Crystal  Symmetry  System  Method  Remark  Result  measured
Y6TeO12  R-3  (0001) surface  r²SCAN+rVV10  -  electron affinity (semilocal DFT) 2.87 eV; semilocal ionization energy 6.54 eV  -
rocksalt magnesium selenide  -  point defect P_Se  r²SCAN, against HSE06's band edges  -  acceptor charge transition level referenced to the VBM 0.86 eV; min(ET − EV, EC − ET) for the deepest defect level 0.86 eV  -
triclinic silver hafnium zirconium oxide AgHf₁₄ZrO₃₂  No. 1  (101̄) facet  DFT-r2SCAN  may be polar  surface formation energy 1.48 J m-2  -
K3GeTe3  C2/m  -  DFT-HSE06  -  theoretical band gap Eg 1.95 eV  -
Ni5(SeO3)4Br2  P-1  -  r²SCAN+U  -  bulk modulus 58 GPa  -
hexagonal ytterbium germanide Yb₃Ge₅  No. 189  -  DFT-r2SCAN  -  elastic shear modulus 47 GPa; Young's modulus of elasticity 112 GPa  -
rhombohedral Mo31 O48 Sb1  No. 146  -  r²SCAN+U  -  largest atomic magnetic moment 1.73 μ_B; magnetization 0.04 T  -
monoclinic calcium chromium niobium oxide Ca₂CrNbO₆  No. 14  -  DFT-r2SCAN  -  crystallographic density Dx 4.66 g/cc; energy relative to competing phases -27 meV/atom; cohesive energy Ec 6.19 eV atom⁻¹  -
SmPt4Al6  P-6m2  -  MS2  4f moments left out  magnetic moment 0.00 Bohr magnetons per atom  -
orthorhombic Al4 C4 Si1  No. 62  -  DFT-HSE06  -  n-type Fermi surface complexity factor Nv*K* from HSE06 2.5; smallest principal electron effective mass (HSE06) 0.26 m0; largest principal electron effective mass (HSE06) 0.54 m0; minimum same-k energy spacing from the lowest conduction band to the next near the conduction band minimum in HSE06 0.00 eV; assured Nv*K* for electrons (HSE06) 1.3; assured electron density-of-states effective mass (HSE06) 0.42 m0  -
monoclinic B16 Ni7 O32 Pb1  No. 5  -  r²SCAN+U  -  magnetic moment 0.04 Bohr magnetons per atom  -
monoclinic barium lanthanum telluride BaLaTe₄  No. 12  -  DFT-r2SCAN  -  elastic shear modulus 17 GPa; Young's modulus of elasticity 44 GPa  -
Nb2C  P-3m1  dilute N solute  DFT-PBEsol  -  heat of solution of nitrogen on the carbon sublattice -3.02 eV; ΔH_sol(N on C site) at saturation 0.19 eV; misfit volume of substitutional nitrogen on the carbon sublattice -0.6 Å3  -
orthorhombic niobium molybdenum oxide NbMoO₄  No. 65  -  r²SCAN+U+rVV10, without spin-orbit coupling, over all directions  -  average electron effective mass 0.80 m0  -
monoclinic yttrium zirconium nitride YZr₂N₃  No. 12  -  DFT-r2SCAN  -  crystallographic density Dx 6.79 g/cc; cohesive energy Ec 6.93 eV atom⁻¹; total density of states (TDOS) at EF 0.26 per eV per atom  -
tetragonal Cd15 Hg8 Mg8 Se32 Zn1  No. 81  -  HSEsol  -  formation energy -0.80 eV atom⁻¹  -
orthorhombic intermetallic Pt₃Cd  No. 65  -  DFT-r2SCAN  -  average volume per atom 16.0 Å³/atom  -
orthorhombic rubidium gadolinium bis(molybdate)  No. 60  -  DFT-HSE06  -  theoretical minimum direct energy gap 5.10 eV  -
orthorhombic S2 Sb1 Y4  No. 63  (001) facet  r²SCAN+rVV10  -  vacuum work function 3.31 eV  -
tetragonal copper cadmium gallium telluride CuCd₂GaTe₄  No. 121  -  r²SCAN+rVV10  -  energy separation to the next conduction band at the CBM 1.49 eV; smallest separation ΔE_min to the next band for near-edge hole states 0.00 eV; effective hole mass mh* along the direction of smallest mass 0.63 m0; largest principal effective mass of holes 0.64 m0; magnitude of the exchange splitting of the valence band edge 0.00 eV; energy separation to the next band at the valence band maximum 0.00 eV  -
rutile stannic oxide  No. 136  start: r²SCAN  GW (G0W0 from r²SCAN)  -  theoretical band gap Eg 3.31 eV  band gap 3.6 eV (n-type)
MnPdAs  F-43m  -  DFT-r2SCAN  -  formation energy -0.40 eV atom⁻¹  -
monoclinic nickel vanadium oxide NiVO₄  No. 12  (001) facet  the study of adsorption in HSE06 (starting from r²SCAN's structures)  -  adsorption energy E_ads of OH calculated with the HSE06 hybrid functional 2.52 eV  -
cubic thulium nickel silicide Tm₃Ni₆Si₂  No. 229  -  DFT-r2SCAN  -  crystallographic density Dx 9.47 g/cc; energy relative to competing phases -16 meV/atom; total density of states (TDOS) at EF 0.26 per eV per atom  -